DFT results

When GeTe (Fm-3m) is measured, a = 6.01 Å (β, rock-salt, high-temperature phase, stable above 630-700 K) and the density is 6.14 g/cm³ (halite). r²SCAN+rVV10 gives rock-salt GeTe a lattice parameter a of 5.946 Å, a ρ of 6.327 g/cm3, an average nearest-neighbor distance of 2.973 Å and an avg. distance from Te to its 6 NNs of 2.973 Å.
DFT (PBEsol) gives a neutral Al vacancy (next to 4 As) in Al3PAs2 (space group I-4m2) (30-atom cell) a net spin magnetisation per cell of 1.052 μ_B and a highest spin magnetic moment among all atomic sites of 0.069 μ_B.